According to r2SCAN, the (110) surface of Y3RuCu2 [P4/mmm] (slab: large) has a r²SCAN adsorption energy of Cl of -2.89 eV, an OH adsorption energy (r2SCAN) of -2.33 eV and a r2SCAN adsorption energy of Cl relative to that of OH of -0.561 eV.
According to r2SCAN, a (3-2-12)-oriented rhombohedral HfTi6N7 surface [#148] has a r²SCAN adsorption energy of Cl of -2.461 eV.